Sn at the Σ9 (221)[1-10] symmetric tilt grain boundary in bcc Mo, substituting for Mo 0.8 Å from the boundary plane, one solute atom per 0.89 nm² by r2SCAN (remark: this method missed its lab check) -> energy of the segregated solute minus that of the solute on a substitutional site in bulk Mo -0.70 eV